Computed values

Cu2Ge0.467Sn0.533Te3 [Imm2], random-alloy phase | r2SCAN+rVV10 | mixing energy: 2.0 meV/atom | interaction parameter: 0.049 eV per shared site | density: 6.14 g/cm³ | volume above Vegard's law: 0.0 %
SrBON [P21/c], (001) surface, ending in O over O and Sr2B2N | r2SCAN meta-GGA | outer atoms move out from slab middle (O): -0.26 Å
Li2CdSiS4 [Pmn21], (010) surface, ending in Li2S2 over S | r2SCAN meta-GGA | tensile surface stress averaged over directions: 0.2 N/m
2H-WSe2 [P63/mmc], interstitial Ru | r2SCAN+rVV10 with HSE06 band edges | unpaired electrons (charge +2): 0.00 | unpaired electrons (charge 0): 2 | unpaired electrons (charge -1): 1 | unpaired electrons (charge -2): 0.00
BeZn3O4 (0 1 0) [Pmn21], Zn2O2 termination above BeO, from the bulk band edges | HSE06 hybrid DFT | ionization energy: 7.05 eV
Ba3Bi2P4O16 (1 1 0) [C2/c], O (out of 3 O) termination above 2 O (out of 3 O) and Ba, from the bulk band edges | HSE06 hybrid DFT | electron affinity: 1.71 eV
ZnSrAsF [P4/nmm], antisite F on the As sublattice | DD-RSH-CAM (remark: further charges may be stable) | transition level above valence band (+2/0): 0.50 eV | transition level below conduction band (+2/0): 1.45 eV
VYO4 [I41/amd], substitutional N impurity at the O site | HSE06 hybrid DFT | zero phonon line (electron capture at charge 0): 2.33 eV | relaxation energy (electron capture at charge 0): 1.06 eV | mean phonon energy (electron capture at charge 0): 80 meV | lower bound on the Huang Rhys factor (electron capture at charge 0): 13.2 | classical barrier to nonradiative capture (electron capture at charge 0): 0.38 eV | emission peak if radiative (electron capture at charge 0): 1.26 eV
UCrSe4 [P2/m] | HSE06 hybrid DFT | computed layer band gap: 1.57 eV
Pt5MgAs (1 0 0) [P4/mmm], a half-occupied layer of MgPt2 termination above Pt3As | r2SCAN meta-GGA | surface energy: 1.94 J/m2
monoclinic Ga2O3, substitutional Zr impurity at the Ga site complexed with a substitutional Zr impurity at the Ga site | HSE06 hybrid DFT (remark: shallow levels aren't counted) | only stable charge: 2 e
GaMnRh2 (1 1 1) [Fm-3m], a half-occupied layer of Mn termination above Rh | r2SCAN meta-GGA | outer atoms move out from slab middle (Mn): -0.08 Å
Ti2RbBr9 [P2/c] | r2SCAN+rVV10 | energy above hull: 5 meV/atom | cohesive energy: 3.47 eV/atom | density: 4.15 g/cm³
sillimanite (Al2SiO5) [Pnma], Sm on Al's site, site 4c at 0.15 0.25 0.36 | r2SCAN with HSE06 band edges | zero phonon line (electron capture at charge +1): 5.59 eV | relaxation energy (electron capture at charge +1): 1.84 eV | mean phonon energy (electron capture at charge +1): 65 meV | classical barrier to nonradiative capture (electron capture at charge +1): 1.91 eV | emission peak if radiative (electron capture at charge +1): 3.75 eV | emission width at 300 K (electron capture at charge +1): 0.88 eV
Ag6SiF12 (11-20) [R-3], AgF termination above Ag | r2SCAN meta-GGA | tensile surface stress averaged over directions: 0.0 N/m
PtS2 [R-3m], Pt self-interstitial | HSE06 hybrid DFT | transition level above valence band (+1/0): 0.33 eV | transition level below conduction band (+1/0): 1.43 eV | transition level above valence band (0/-1): 0.99 eV | transition level below conduction band (0/-1): 0.77 eV | transition level above valence band (-1/-2): 1.56 eV | transition level below conduction band (-1/-2): 0.20 eV
zincblende ZnSe [F-43m], Zn vacancy defect complexed with a Zn vacancy defect | HSE06 hybrid DFT (remark: v_Zn–v_Zn(0) can rearrange into a lower defect; the host may rearrange around v_Zn–v_Zn(0); v_Zn–v_Zn can rearrange into a lower defect) | net spin moment (charge 0): 0 μB
MoErO4Cl [C2/m], antisite Er on the Mo sublattice | r2SCAN with HSE06 band edges (remark: 4f levels left out) | transition level above valence band (+1/0): 0.50 eV | transition level below conduction band (+1/0): 3.26 eV | transition level above valence band (-2/-3): 2.16 eV | transition level below conduction band (-2/-3): 1.60 eV
AgCuAl2O4 [P-6m2], Cu on Al's site | r2SCAN with HSE06 band edges (remark: further charges may be stable) | unpaired electrons (charge 0): 2 | unpaired electrons (charge -1): 1
4H-SiC, C self-interstitial complexed with a substitutional Sc impurity at the Si site | HSE06 hybrid DFT | binding energy (positive if they attract) (Fermi level at mid-gap): 1.10 eV | binding energy (positive if they attract) (Fermi level at the conduction band's bottom): 0.11 eV | binding energy (positive if they attract) (between neutral defects): 2.19 eV
Si2CN4 [Aea2] | r2SCAN with HSE06 band edges (remark: only lower bounds) | n type limit below conduction band: 0.85 eV
Bi14Mo5O36 [C2], Mo on Bi's site, site 4c at 0.24 0.0 0.81 | r2SCAN with HSE06 band edges (remark: further charges may be stable) | unpaired electrons (charge +3): 0.00 | unpaired electrons (charge +2): 1 | unpaired electrons (charge -1): 2 | unpaired electrons (charge -2): 1
La2O2Se [P-3m1], (10-10) surface, ending in half a plane of Se over LaO, from the bulk band edges | HSE06 hybrid DFT | electron affinity: 2.48 eV
V4CuO11 [Cm] | r2SCAN meta-GGA | volume: 11.5 Å³/atom